DFT results

According to r²SCAN+rVV10, the (211) surface of Ca4As2S [I-42d] has a surface energy γ of 0.92 J/m^2. According to DFT-r2SCAN, Mo4AlSe8 [F-43m] has a cell volume per atom of 20.7 Å3/atom. At the the study of a defect (r²SCAN, against HSE06's band edges) level, Co on In's site in stannite CuZn2InS4 [I-42m] shows a defect formation enthalpy at mid-gap EF under the growth conditions most favourable to the defect of 0.29 eV. According to HSEsol, HgCuAgSiSe4 [I-4] has a formation energy of -0.39 eV atom⁻¹. According to r²SCAN+rVV10, Rb6SBr4 [R-3c] has a magnetization M of 0.00 μB/atom. At the r²SCAN+rVV10 level, Ag8Hg4Ge3TaTe8S8 [C2] shows a crystal density of 6.47 g/cm^3, an energy relative to competing phases of 110 meV atom⁻¹, an E_coh per atom of 3.11 eV atom⁻¹ and a total density of states (TDOS) at EF of 0.10 per eV per atom. According to DFT-r2SCAN, Hg7CuAg16Si8O32 [P2] has a bulk modulus of 70 GPa. At the DFT-HSE06 level, KSCN [Pbcm] shows a calculated direct gap Eg^dir of 5.34 eV. According to DFT-r2SCAN, the Ni3Th3As4(110) surface [I-43d] (no spin) has a surface energy γ of 1.55 J/m^2. According to DFT-r2SCAN, Sn5Ba3 [Cmcm] has a calculated electronic band gap of 0.00 eV. At the DFT-r2SCAN level, Nb2Se [C2/m] shows a crystal density of 7.81 g/cm^3, an energy relative to competing phases of -21 meV atom⁻¹, an E_coh per atom of 5.75 eV atom⁻¹ and a total density of states (TDOS) at EF of 0.53 per eV per atom. According to r²SCAN+rVV10, a neutral Sb vacancy in orthorhombic Sb2Se3 [Pnma] (Sb-rich) has a defect formation enthalpy ΔHf of 2.21 eV. At the fully quasi-harmonic phonons in HSE06 (with r²SCAN's k-mesh correction) level, Lu2O4 [C2/m] shows an average linear thermal expansion coefficient at 300 K (HSE06, full QHA) of 7.7 ×10⁻⁶ K⁻¹. At the DFT-HSE06 level, In2CuLiTe4 [I-4] shows a calculated direct gap Eg^dir of 1.58 eV, a calculated band-gap energy (incl. SOC) of 1.32 eV, a crystal density of 5.31 g/cm^3 and an energy relative to competing phases of 5 meV atom⁻¹. At the DFT-r2SCAN level, the YLa4Te7(001) surface [C2/m] (remark: on the second side of (001), with the saddle 0.09 eV below the gas) shows a ΔE‡_diss from H2O(g) (r²SCAN) of 0.00 eV. At the RPBE level, the (100) surface of rock-salt TaC [Fm-3m] shows a RPBE adsorption energy of N of 0.35 eV. At the r²SCAN+U level, VNi7Mg24O32 [Pm-3m] shows a bulk modulus of 177 GPa. According to r²SCAN+rVV10, the (011) surface of Gd2Os [Pnma] has a workfunction of 2.81 eV. According to r²SCAN+rVV10, the β-NaFeO2-type lithium gallium selenide(010) surface has an E_vac − E_CBM (semilocal DFT) of 3.51 eV and an ionisation potential from a semi-local functional of 6.26 eV. According to DFT-HSE06, Ga2SiSe [I-42d] has a calculated electronic band gap of 1.75 eV. According to DFT-r2SCAN, GaZn3AgSe5 [P1] has a cell volume per atom of 23.6 Å3/atom. According to r²SCAN+rVV10, the Cr4CaC4(120) surface [I4/m] has a surface energy γ of 2.11 J/m^2. At the DFT-r2SCAN level, the (131) surface of LuIn2 [Cmmm] (remark: on (131), O next to Lu, H to In and Lu) shows a ΔE‡_diss(H2O*, r²SCAN) of 0.49 eV and a r²SCAN transition state energy for dissociative chemisorption of H2O of -0.429 eV. According to r²SCAN+rVV10, Ag2Te3S [Cc] has a cell volume per atom of 26.1 Å3/atom. According to r²SCAN+rVV10, TaCoTe2 [P21/c] has a Wulff shape flatness of 4.44, an area fraction of the dominant facet family in the Wulff shape of 68 % and an average surface energy γ_avg of the Wulff particle of 0.43 J/m^2. According to DFT-r2SCAN, the AlTa(100) surface [Cmmm] has a workfunction of 4.17 eV. According to DFT-r2SCAN, NbCu3Se2S2 [Cmm2] has a crystal density of 4.85 g/cm^3, an energy relative to competing phases of -1 meV atom⁻¹ and an E_coh per atom of 4.30 eV atom⁻¹. According to DFT-r2SCAN, Ni4LiGe2 [P42/mnm] has a magnetization M of 0.00 μB/atom. At the G0W0@r²SCAN level, Ca2Ni3O8 [C2/m] (start: r²SCAN) shows a ΔEg (direct minus fundamental, G0W0 from r²SCAN) of 0.12 eV. According to DFT-r2SCAN, the V2Nb5(001) surface [I4/mmm] has a surface energy γ of 2.53 J/m^2. According to DFT-r2SCAN, the Ag2Mg2Li(100) surface [Cmcm] has a surface energy γ of 0.89 J/m^2. At the DFT-r2SCAN level, a neutral O vacancy in Na2AlRhO4 [C2/m] (O-rich) shows a defect formation enthalpy ΔHf of 4.05 eV.